Calculated properties

- V2CuGa intermetallic (P2_1/m, #11), (010) slab, 9.4 Å film: HISS calculated band gap 0.00 eV
- Ru4Pt (P63/mmc), Au substituting for Pt, 16.7% Au: PBEsol density of electronic states g(E) within roughly 0.4 eV on either side of the Fermi level 0.925 states/eV per atom
- Ga5Al2As5Sb2 (P1), Sn substituting for Ga (site 1 of 5), 1 in 10: r²SCAN+SOC calculated max. energy gap near EF 0.598 eV, calculated HOMO-LUMO gap 0.000 eV
- scandium cobalt titanium silicide ScCoTiSi2 (C2/m, #12), neutral vacancy on the silicon sublattice (3-fold site), 30-atom cell: vdW-DF3-opt2 density of electronic states g(E) within roughly 0.4 eV on either side of the Fermi level 0.741 states/eV per atom